[ωB97M-V//ωB97X-D3(BJ) (ωB97X-V for some structures)] the gas-phase oxidative addition Ru(PhEt) + NH3 → RuH(PhEt)(NH2), PhEt: ethylbenzene (remark: this method missed its lab check on activation energies): activation enthalpy at 298 K relative to the separated reactants on the triplet surface = 17.1 kJ/mol
[RPBE ΔSCF on r²SCAN+rVV10 geometries] clean RuAl(110) surface, surface Al atom (bonded to 6 Ru and 4 Al, and to I of the adsorbate; level with the adsorbate-free surface's top heavy atom) beside reacted SiH2I2 (split into SiH (on Ru), H (on Ru), I (on Ru) and I (on Al and Ru)), adsorbed at a surface density of 1.00 × 10¹⁴ per cm² (remark: its lab check passed, but had no case like this; other products may be lower): Al 2p3/2 binding energy shift relative to the substrate peak = 0.71 eV
[transition-state theory on HSE06-D3(BJ)//r²SCAN+rVV10] amorphous Al2O3 with 7.2×10¹⁴ OH/cm², reaction [C2H3O2]* + AlMe2(OiPr) → Me* + [C2H3O2]AlMe(OiPr)* (AlMe2(OiPr) = isopropoxodimethylaluminium) at a full inhibitor layer of acetic acid (bound by AcOH + OH* → C2H3O2* + H2O; 5.4 per nm²), lateral cell area 1.11 nm², under 10 Pa of gas (remark: not checked against measurements; one patch of a glass that a learned potential made; the reference layer relaxed to a lower form; the slab has a lower form; with estimated vibrations): log k (base 10, k in s⁻¹) for the surface reaction from the adsorbed state at 250 °C = -9.0
[r2SCAN meta-GGA] amorphous 5:1:6 indium-gallium-zinc oxide, In atom (bonded to 5 O; to 6 O without the defect; 2.56 Å from the defect) at an O vacancy holding two H (charge +2; as one H on metal and a hydroxyl; the missing O was bonded to 1 In, 1 Ga and 1 Zn; nearest metals Zn at 1.7 Å, Ga at 2.0 Å, In at 2.8 Å, Zn at 3.3 Å and Zn at 3.3 Å) (remark: such values missed their lab check, which had only other elements; a learned potential made the glass): ¹¹⁵In quadrupolar coupling constant C_Q = -94 MHz, asymmetry parameter η of the electric field gradient tensor = 0.89
[r²SCAN+rVV10//rev-vdW-DF2] P2/Mo(110) adsorption system (remark: the same calculation in rev-vdW-DF2 missed its lab check; some starts fell apart, so it may be short-lived): formation energy (reference species: PH3(g), H2(g)) = -3.58 eV
[PBEsol ΔSCF on r²SCAN+rVV10 geometries] (OH + H)/Si(100)-(2×1) (one pair per dimer, all OH on one side of the row), Al atom (bonded to O and 2 C, and to O of the surface) of intact adsorbed AlMe2(OiPr), adsorbed at a surface density of 0.85 × 10¹⁴ per cm² (remark: its lab check passed, but had no case like this; its calibration, in a metal, may not carry over): Al 2p3/2 core-electron binding energy (CEBE) from the adsorbate-free substrate's vacuum level on a scale anchored to one measured line = 77.27 eV
[TASK] regular Si atom (as a self-trapping site) near the interface of monoclinic HfO2(001) on amorphous SiO2, interface 1, depth 0.6 Å into a-SiO2, 4 oxygen neighbors (remark: one site in one model; includes a wider rearrangement of the stack; the same calculation in HSE06 missed its lab check): 0/-2 transition energy with respect to the valence-band top of monoclinic HfO2 = 4.98 eV
[r²SCAN+rVV10] bare Pnma-NiSi(010) (shortest cell edge along b), surface Si atom (bonded to 4 Ni and Si, and to C of the adsorbate; 0.1 Å above the adsorbate-free surface's top heavy atom) beside reacted EtCOOH (split into C3H5O (on Ni and Si) and OH (on Si)), adsorbed at a surface density of 0.89 × 10¹⁴ per cm² (remark: the thin slab distorts; the surface is metastable, as it has a lower form; other products may be lower): length of the shortest silicon–nickel bond = 2.24 Å, longest Si–Ni bond length = 2.50 Å, internuclear distance of the silicon-silicon bond = 2.58 Å, d(Si–C_ads) = 1.86 Å